First-principles data

According to PBEsol on r2SCAN geometries, an O vacancy (1.4 Å outside the electrode's outer plane that the polarization points away from; nearest its centre are O at 0.1 Å, W at 2.1 Å and Hf at 2.1 Å) in a stack of metal–insulator–metal stack of o-Hf0.5Zr0.5O2 and two W(001) contacts, enriched in oxygen by 6.0 atoms per nm² (remark: atoms' shifts narrowly missed their lab check; one small model of the interface; the stack has a lower, rebuilt form; atoms move off their sites; the defect has rebonded away from its first site) has a defect-induced O 1s core-level binding-energy shift without final-state effects, for an individual atom 0.1 Å from the defect centre of 0.48 eV, a defect-induced W 4f XPS binding energy shift in the initial-state approximation, averaged over 2 atoms located 2.1 Å from the center of the defect of -0.01 eV, a defect-induced Hf 4f core-level binding-energy shift without final-state effects, for an individual atom 2.1 Å from the defect centre of -0.06 eV, a defect-induced O 1s core-level binding-energy shift without final-state effects, for an individual atom 2.6 Å from the defect centre of 0.71 eV, a defect-induced O 1s core-level binding-energy shift without final-state effects, for an individual atom 2.9 Å from the defect centre of 0.08 eV and a defect-induced O 1s core-level binding-energy shift without final-state effects, for an individual atom 3.0 Å from the defect centre of 0.02 eV.

According to PBEsol on HSE06 geometries, an O vacancy (charge 0; 4.6 Å into the amorphous SiO2 from the interface; nearest its centre are Si at 1.3 Å, Si at 1.4 Å and O at 2.2 Å) in a stack of (001)-oriented monoclinic HfO2 on amorphous SiO2 (remark: atoms' shifts narrowly missed their lab check; one small model of the interface) has a defect-induced O 1s core-level binding-energy shift without final-state effects, for an individual atom 3.4 Å from the defect centre of 0.08 eV, a defect-induced Si 2p BE shift without final-state effects (one atom 3.5 Å from the defect center, lower signed value of the 2 site types there) of -0.03 eV, a defect-induced Si 2p BE shift without final-state effects (one atom 3.5 Å from the defect center, higher signed value of the 2 site types there) of 0.06 eV and a defect-induced O 1s core-level binding-energy shift without final-state effects, for an individual atom 3.6 Å from the defect centre of -0.05 eV.

At the PBEsol on HSE06 geometries level, interstitial H (charge +1; 4.8 Å into the amorphous SiO2 from the interface; nearest its centre are H at 0.0 Å, O at 1.0 Å and O at 1.4 Å) in a stack of Si0.75Ge0.25(001)/SiO2 heterostructure with the Si0.75Ge0.25 epitaxially strained to Si (remark: atoms' shifts narrowly missed their lab check; one small model of the interface; the alloy is an ordered stand-in) shows a defect-induced O 1s core-level binding-energy shift without final-state effects, for an individual atom 3.3 Å from the defect centre of 1.06 eV and a defect-induced O 1s XPS binding energy shift in the initial-state approximation, averaged over 3 atoms located 3.4 Å from the center of the defect of 0.93 eV.

At the PBEsol on HSE06 geometries level, an O vacancy with added Cl (charge +1; 1.5 Å into the amorphous InGaZnO4 from the interface; nearest its centre are Cl at 0.0 Å, In at 2.6 Å and In at 2.6 Å) in a stack of amorphous SiO2 on amorphous InGaZnO4 (remark: atoms' shifts narrowly missed their lab check; one small model of the interface) shows a defect-induced O 1s BE shift without final-state effects (one atom 3.0 Å from the defect center, higher signed value of the 2 site types there) of 0.34 eV, a change in O 1s binding energy on introducing the defect (initial-state model, single-atom value, 3rd highest among 3 kinds of site 3.2 Å from the defect centre) of 0.09 eV, an initial-state contribution to the defect-induced O 1s binding-energy shift ΔEB of an individual atom 3.2 Å from the defect center (algebraically 2nd highest of 3 distinct shifts at that distance) of 0.15 eV, a defect-induced chemical shift of the oxygen 1s binding energy (initial state, one atom, highest value among 3 environments at 3.2 Å from the defect centre) of 0.56 eV, a defect-induced O 1s core-level binding-energy shift without final-state effects, for an individual atom 3.3 Å from the defect centre of 0.43 eV and a defect-induced O 1s BE shift without final-state effects (one atom 3.4 Å from the defect center, lower signed value of the 2 site types there) of 0.17 eV.

At the PBEsol on HSE06 geometries level, interstitial H (charge +1; 0.1 Å into the Si from the interface; nearest its centre are H at 0.0 Å, Si at 1.5 Å and O at 2.3 Å) in a stack of Si4O5N2/Si(001) (remark: atoms' shifts narrowly missed their lab check; one small model of the interface; includes a wider rearrangement of the stack; atoms move off their sites) shows a defect-induced O 1s core-level binding-energy shift without final-state effects, for an individual atom 2.9 Å from the defect centre of 0.66 eV, a defect-induced Si 2p core-level binding-energy shift without final-state effects, for an individual atom 3.0 Å from the defect centre of 1.02 eV, a change in Si 2p binding energy on introducing the defect (initial-state model, single-atom value, 3rd highest among 3 kinds of site 3.2 Å from the defect centre) of 0.00 eV, an initial-state contribution to the defect-induced Si 2p binding-energy shift ΔEB of an individual atom 3.2 Å from the defect center (algebraically 2nd highest of 3 distinct shifts at that distance) of 0.25 eV, a defect-induced chemical shift of the silicon 2p binding energy (initial state, one atom, highest value among 3 environments at 3.2 Å from the defect centre) of 0.33 eV and a defect-induced Si 2p core-level binding-energy shift without final-state effects, for an individual atom 3.3 Å from the defect centre of 0.26 eV.

At the PBEsol on HSE06 geometries level, an O vacancy with 2 N in place of 2 O beside it (charge +3; spin moment 1 μB; 1.0 Å into the amorphous In2O3 from the interface; nearest its centre are O at 1.7 Å, In at 1.8 Å and Hf at 2.2 Å) in a stack of amorphous HfO2 on amorphous In2O3 (remark: atoms' shifts narrowly missed their lab check; one small model of the interface; includes a wider rearrangement of the stack; an unsure alignment; atoms move off their sites; the defect has rebonded away from its first site) shows a defect-induced O 1s core-level binding-energy shift without final-state effects, for an individual atom 4.1 Å from the defect centre of 0.22 eV, a defect-induced Hf 4f core-level binding-energy shift without final-state effects, for an individual atom 4.1 Å from the defect centre of 0.20 eV, a defect-induced Hf 4f core-level binding-energy shift without final-state effects, for an individual atom 4.5 Å from the defect centre of -0.12 eV, a defect-induced In 3d core-level binding-energy shift without final-state effects, for an individual atom 4.8 Å from the defect centre of 0.38 eV, a defect-induced O 1s core-level binding-energy shift without final-state effects, for an individual atom 5.5 Å from the defect centre of 0.35 eV and a defect-induced O 1s core-level binding-energy shift without final-state effects, for an individual atom 6.1 Å from the defect centre of 0.47 eV.

According to PBEsol on r2SCAN geometries, Si on Hf's site (3.0 Å into the amorphous HfO2 from the electrode's outer plane; nearest its centre are Si at 0.0 Å, O at 1.6 Å and O at 1.6 Å) in a stack of TaN(001)–amorphous HfO2–TaN(001) junction with O added at an areal density of 4.8 nm⁻² (remark: atoms' shifts narrowly missed their lab check; one small model of the interface; the stack has a lower, rebuilt form; includes a wider rearrangement of the stack) has a defect-induced O 1s BE shift without final-state effects (one atom 1.6 Å from the defect center, lower signed value of the 2 site types there) of 0.31 eV, a defect-induced O 1s BE shift without final-state effects (one atom 1.6 Å from the defect center, higher signed value of the 2 site types there) of 0.37 eV, a defect-induced O 1s BE shift without final-state effects (one atom 1.7 Å from the defect center, lower signed value of the 2 site types there) of 0.28 eV, a defect-induced O 1s BE shift without final-state effects (one atom 1.7 Å from the defect center, higher signed value of the 2 site types there) of 0.48 eV, a defect-induced Hf 4f core-level binding-energy shift without final-state effects, for an individual atom 2.9 Å from the defect centre of 0.05 eV and a defect-induced N 1s core-level binding-energy shift without final-state effects, for an individual atom 3.1 Å from the defect centre of 0.05 eV.

According to PBEsol on r2SCAN geometries, Al on Mo's site (1.0 Å outside the electrode's outer plane; nearest its centre are Al at 0.0 Å, O at 1.8 Å and O at 1.9 Å) in a stack of Mo(110)/amorphous Al2O3/Mo(110) with an excess of 6.2 O atoms nm⁻² (remark: atoms' shifts narrowly missed their lab check; one small model of the interface; the stack has a lower, rebuilt form) has a defect-induced O 1s core-level binding-energy shift without final-state effects, for an individual atom 1.8 Å from the defect centre of -0.36 eV, a defect-induced O 1s BE shift without final-state effects (one atom 1.9 Å from the defect center, lower signed value of the 2 site types there) of -0.10 eV, a defect-induced O 1s BE shift without final-state effects (one atom 1.9 Å from the defect center, higher signed value of the 2 site types there) of 0.23 eV, a defect-induced Mo 3d core-level binding-energy shift without final-state effects, for an individual atom 2.7 Å from the defect centre of -0.21 eV, a defect-induced Al 2p core-level binding-energy shift without final-state effects, for an individual atom 2.8 Å from the defect centre of 0.15 eV and a defect-induced Mo 3d core-level binding-energy shift without final-state effects, for an individual atom 2.8 Å from the defect centre of -0.13 eV.

According to PBEsol on r2SCAN geometries, interstitial B (1.7 Å into the amorphous SiO2 from the electrode's outer plane; nearest its centre are B at 0.0 Å, O at 1.4 Å and O at 1.4 Å) in a stack of Mo(110)/amorphous SiO2/Mo(110) with an excess of 1.8 O atoms nm⁻² (remark: atoms' shifts narrowly missed their lab check; one small model of the interface; the stack has a lower, rebuilt form; includes a wider rearrangement of the stack) has a defect-induced O 1s BE shift without final-state effects (one atom 1.4 Å from the defect center, lower signed value of the 2 site types there) of 0.50 eV, a defect-induced O 1s BE shift without final-state effects (one atom 1.4 Å from the defect center, higher signed value of the 2 site types there) of 1.27 eV, a defect-induced Mo 3d core-level binding-energy shift without final-state effects, for an individual atom 2.3 Å from the defect centre of -0.10 eV, a defect-induced Mo 3d core-level binding-energy shift without final-state effects, for an individual atom 2.4 Å from the defect centre of -0.25 eV, a defect-induced Mo 3d core-level binding-energy shift without final-state effects, for an individual atom 2.7 Å from the defect centre of -0.04 eV and a defect-induced Si 2p core-level binding-energy shift without final-state effects, for an individual atom 2.8 Å from the defect centre of 0.28 eV.

At the PBEsol on HSE06 geometries level, an O vacancy with added 2 H (charge +4; 0.4 Å into the amorphous SiO2 from the interface; nearest its centre are O at 0.6 Å, H at 1.2 Å and Si at 1.2 Å) in a stack of orthorhombic Hf0.5Zr0.5O2(100) on amorphous SiO2 (remark: atoms' shifts narrowly missed their lab check; one small model of the interface; the alloy is an ordered stand-in; the passivant doesn't stay bonded at the defect) shows a defect-induced O 1s core-level binding-energy shift without final-state effects, for an individual atom 2.8 Å from the defect centre of 0.88 eV, a defect-induced O 1s core-level binding-energy shift without final-state effects, for an individual atom 3.3 Å from the defect centre of 0.74 eV, a defect-induced Zr 3d core-level binding-energy shift without final-state effects, for an individual atom 3.4 Å from the defect centre of 1.04 eV, a defect-induced O 1s BE shift without final-state effects (one atom 4.4 Å from the defect center, lower signed value of the 2 site types there) of 0.91 eV, a defect-induced O 1s BE shift without final-state effects (one atom 4.4 Å from the defect center, higher signed value of the 2 site types there) of 1.28 eV and a defect-induced O 1s core-level binding-energy shift without final-state effects, for an individual atom 4.6 Å from the defect centre of 1.93 eV.

At the PBEsol on r2SCAN geometries level, an O vacancy (4.4 Å into the monoclinic HfO2(010) from the electrode's outer plane; nearest its centre are Hf at 2.1 Å, Hf at 2.1 Å and Hf at 2.2 Å) in a stack of monoclinic HfO2(010) sandwiched between Mo(110) electrodes with 5.6 additional O atoms/nm² (remark: atoms' shifts narrowly missed their lab check; one small model of the interface) shows a defect-induced O 1s XPS binding energy shift in the initial-state approximation, averaged over 3 atoms located 2.6 Å from the center of the defect of 0.12 eV, a defect-induced O 1s XPS binding energy shift in the initial-state approximation, averaged over 2 atoms located 2.9 Å from the center of the defect of 0.02 eV, a defect-induced O 1s core-level binding-energy shift without final-state effects, for an individual atom 3.0 Å from the defect centre of 0.01 eV, a defect-induced O 1s core-level binding-energy shift without final-state effects, for an individual atom 3.4 Å from the defect centre of 0.00 eV, a defect-induced O 1s core-level binding-energy shift without final-state effects, for an individual atom 3.5 Å from the defect centre of -0.03 eV and a defect-induced O 1s XPS binding energy shift in the initial-state approximation, averaged over 2 atoms located 3.6 Å from the center of the defect of 0.00 eV.

At the PBEsol on HSE06 geometries level, an O vacancy (charge +2; 0.5 Å into the amorphous Al2O3 from the interface; nearest its centre are O at 1.6 Å, Al at 1.8 Å and O at 2.1 Å) in a stack of a-Al2O3/a-SiO2 stack (remark: atoms' shifts narrowly missed their lab check; one small model of the interface; includes a wider rearrangement of the stack) shows a defect-induced O 1s BE shift without final-state effects (one atom 3.5 Å from the defect center, lower signed value of the 2 site types there) of 0.63 eV, a defect-induced O 1s BE shift without final-state effects (one atom 3.5 Å from the defect center, higher signed value of the 2 site types there) of 0.96 eV, a defect-induced Al 2p BE shift without final-state effects (one atom 3.7 Å from the defect center, lower signed value of the 2 site types there) of 0.02 eV, a defect-induced Al 2p BE shift without final-state effects (one atom 3.7 Å from the defect center, higher signed value of the 2 site types there) of 1.16 eV and a defect-induced O 1s core-level binding-energy shift without final-state effects, for an individual atom 3.7 Å from the defect centre of -0.19 eV.

At the PBEsol on HSE06 geometries level, an O vacancy (charge +2; 2.4 Å into the amorphous InGaZnO4 from the interface; nearest its centre are O at 2.1 Å, In at 2.2 Å and O at 2.4 Å) in a stack of a-HfO2/a-InGaZnO4 stack (remark: atoms' shifts narrowly missed their lab check; one small model of the interface; includes a wider rearrangement of the stack; atoms move off their sites) shows a defect-induced O 1s core-level binding-energy shift without final-state effects, for an individual atom 2.1 Å from the defect centre of -0.27 eV, a defect-induced In 3d core-level binding-energy shift without final-state effects, for an individual atom 2.2 Å from the defect centre of 0.46 eV, a defect-induced O 1s core-level binding-energy shift without final-state effects, for an individual atom 2.4 Å from the defect centre of 0.75 eV, a defect-induced O 1s core-level binding-energy shift without final-state effects, for an individual atom 2.7 Å from the defect centre of 0.29 eV, a defect-induced In 3d core-level binding-energy shift without final-state effects, for an individual atom 2.7 Å from the defect centre of 0.49 eV and a defect-induced O 1s core-level binding-energy shift without final-state effects, for an individual atom 2.9 Å from the defect centre of 0.60 eV.

According to PBEsol on HSE06 geometries, an O vacancy (charge 0; 4.5 Å into the amorphous SiO2 from the interface; nearest its centre are Si at 1.3 Å, Si at 1.3 Å and O at 2.2 Å) in a stack of Si0.5Ge0.5(001)/SiO2 heterostructure with the Si0.5Ge0.5 epitaxially strained to Si (remark: atoms' shifts narrowly missed their lab check; one small model of the interface; the alloy is an ordered stand-in) has a defect-induced O 1s core-level binding-energy shift without final-state effects, for an individual atom 4.1 Å from the defect centre of 0.00 eV and a defect-induced O 1s XPS binding energy shift in the initial-state approximation, averaged over 2 atoms located 4.2 Å from the center of the defect of 0.00 eV.

According to PBEsol on r2SCAN geometries, C on O's site (2.1 Å into the amorphous Al2O3 from the electrode's outer plane; nearest its centre are C at 0.0 Å, Ta at 1.8 Å and Al at 1.9 Å) in a stack of TaN(001)–amorphous Al2O3–TaN(001) junction with O added at an areal density of 4.8 nm⁻² (remark: atoms' shifts narrowly missed their lab check; one small model of the interface; the stack has a lower, rebuilt form) has a defect-induced O 1s BE shift without final-state effects (one atom 2.9 Å from the defect center, higher signed value of the 2 site types there) of 0.11 eV, a defect-induced O 1s BE shift without final-state effects (one atom 3.0 Å from the defect center, lower signed value of the 2 site types there) of -0.18 eV, a defect-induced O 1s BE shift without final-state effects (one atom 3.0 Å from the defect center, higher signed value of the 2 site types there) of 0.18 eV, a defect-induced N 1s BE shift without final-state effects (one atom 3.0 Å from the defect center, lower signed value of the 2 site types there) of -0.37 eV, a defect-induced N 1s BE shift without final-state effects (one atom 3.0 Å from the defect center, higher signed value of the 2 site types there) of 0.09 eV and a defect-induced N 1s core-level binding-energy shift without final-state effects, for an individual atom 3.1 Å from the defect centre of -0.25 eV.

At the PBEsol on HSE06 geometries level, an O vacancy (charge 0; 1.7 Å into the amorphous SiO2 from the interface at the C face (000-1) of 4H-SiC; nearest its centre are Si at 1.4 Å, Si at 1.4 Å and O at 2.3 Å) in a stack of atomistic model 3 of SiO2 on the basal planes of 4H-SiC (remark: atoms' shifts narrowly missed their lab check; one small model of the interface) shows a defect-induced O 1s BE shift without final-state effects (one atom 2.7 Å from the defect center, higher signed value of the 2 site types there) of 0.09 eV, a defect-induced C 1s core-level binding-energy shift without final-state effects, for an individual atom 2.8 Å from the defect centre of -0.06 eV, a defect-induced O 1s core-level binding-energy shift without final-state effects, for an individual atom 2.9 Å from the defect centre of 0.16 eV, a defect-induced C 1s core-level binding-energy shift without final-state effects, for an individual atom 2.9 Å from the defect centre of -0.07 eV, a defect-induced Si 2p core-level binding-energy shift without final-state effects, for an individual atom 3.2 Å from the defect centre of 0.06 eV and a defect-induced Si 2p core-level binding-energy shift without final-state effects, for an individual atom 3.3 Å from the defect centre of -0.13 eV.